DFT results

AlAgSiS₄ (space group I-4), (001) plane strained biaxially by -0.5% / DFT-r2SCAN (remark: without LO-TO splitting) / highest phonon wavenumber at q = 0 (without LO–TO splitting) 524 cm⁻¹